First-principles data

| compound | symmetry | case | method | remark | result |
|---|---|---|---|---|---|
| amorphous indium zinc oxide (In:Zn = 1:3 in atomic ratio) with interstitial oxygen | - | at a site where it rests at charge 0 as a peroxide ion, with O bonded to Zn at 1.98 Å, Zn at 2.04 Å, Zn at 2.42 Å, and O bonded to Zn at 1.98 Å, Zn at 2.04 Å | HISS | a learned potential made the glass; not checked against measurements, and a related check on crystals missed; a single hole may be bound too weakly; one site in one model; includes a lasting rearrangement of the glass | transition level below conduction band (0/-1) 0.27 eV; transition level below conduction band (-1/-2) 1.48 eV; transition level above valence band (0/-1) 2.68 eV; transition level above valence band (-1/-2) 1.47 eV |
| CoSi2 | Fm-3m | He trapped at a vacancy of Si, He next to 7 Si and 6 Co | r²SCAN+rVV10 on rescaled r²SCAN geometries | not checked against measurements; a site further from the vacancy may bind it more | binding energy of interstitial He to the vacancy (positive if they attract, without zero-point energy) 0.00 eV; binding energy of interstitial He to the vacancy (positive if they attract, with zero-point energy from r2SCAN) 0.01 eV |
| amorphous In-Ga-Zn oxide (In:Ga:Zn = 1:2:1) | - | Ga atom (bonded to 4 O; to 5 O without the defect; 2.38 Å from the defect) at an O vacancy (charge 0; the missing O was bonded to 2 Ga and 2 Zn; nearest metals Ga at 1.3 Å, Zn at 1.8 Å, Zn at 2.0 Å, Ga at 2.4 Å and Ga at 3.2 Å) | LAK on r²SCAN geometries | such values missed their lab check; a learned potential made the glass; includes a lasting rearrangement of the glass | quadrupole coupling C_Q of ⁷¹Ga 27.0 MHz |
| tetragonal tantalum | P42/mnm, No. 136 | Zn diffusing interstitially | r2SCAN | not checked against measurements; activation energies built on it missed their lab check | migration barrier (along [001]) 0.91 eV; migration barrier (in all three dimensions) 1.06 eV |
| a shorted capacitor of polar (Pca21) HfO2 (001) between Au(111) electrodes | - | 8 cation planes thick, fcc Au strained to fit the film, abrupt single-domain model, polarization counted from cubic fluorite | LDA on r²SCAN+rVV10 geometries | the same calculation in r2SCAN+rVV10 missed its lab check; an electrode reconstructed; includes any change in the interface's bonding | change in the electron barrier on polarization switching (pointing away from the electrode minus toward it) -0.10 eV |
| hexagonal lanthanum oxide | - | Y–H complex (Y_La–H_i), in its lowest form at each charge | HSE06 | not checked against measurements | change in formation energy at a hydrostatic volume change of -1.5% (charge +1, Fermi level at the valence band top) -8 meV; change in formation energy at a hydrostatic volume change of +1.5% (charge +1, Fermi level at the valence band top) 1 meV; change in formation energy at +2% biaxial strain in the (001) plane (charge +1, Fermi level at the valence band top) 21 meV; change in formation energy at -1% strain under uniaxial stress along [100] in the most favourable orientation (charge +1, Fermi level at the valence band top) 10 meV; change in formation energy at +1% strain under uniaxial stress along [100] in the most favourable orientation (charge +1, Fermi level at the valence band top) -17 meV |
| the aqueous equilibrium [La(C6H5O7)(H2O)6] ⇌ [La(C6H5O7)(OH)(H2O)5]⁻ + H⁺ | - | ligand, in any protonation state: citrate | PBE0-D3(BJ)/SMD//B3LYP-D4 with 12 explicit outer waters | the same calculation in ωB97M-V/SMD missed its lab check; the method's mean absolute error on like measurements is 2.2 log units | pKa at 25 °C 10.5 |
| HZO | Pc, No. 7 | La–N complex (LaHf–NO), an ordered alloy, in its lowest form at each charge | HSE06 | the pair may not be bound; not checked against measurements | lowest principal value of the elastic dipole (positive if it expands the crystal) (charge -2, Fermi level at the valence band top) 17.4 eV; middle principal value of the elastic dipole (positive if it expands the crystal) (charge -2, Fermi level at the valence band top) 25.8 eV; highest principal value of the elastic dipole (positive if it expands the crystal) (charge -2, Fermi level at the valence band top) 32.0 eV |